Calculated properties

| Compound | Case | Theory | Remark | Adsorption energy (negative if bound) [eV] |
|---|---|---|---|---|
| NO adsorbate on non-crystalline SiO₂ with an areal density of 4.1 Si-CH₃ groups per nm² | associative (non-dissociative) adsorption at 0.69 nm⁻² | r²SCAN+rVV10 | not checked against measurements; one small patch, and a learned potential made the glass; at best metastable, as a reacted form is lower in r2SCAN+rVV10 | -0.24 |